Simulation summary

crystal, space group, method, bulk modulus [GPa]
Sc6Al2O, Fm-3m, r²SCAN, 84
Ca2CuSb2O8, C2/m, r2SCAN+U, 120